Simulation summary

DFT (r2SCAN) predicts that In2 Ir1 Sn1 (Cmcm, no. 63) has a shear modulus of 35.4 GPa, a Young's modulus of 95.1 GPa, a Poisson ratio of 0.34, a density of 10.6 g/cm³, a hydrostatic bulk modulus of 97.5 GPa and a universal anisotropy index of 1.0.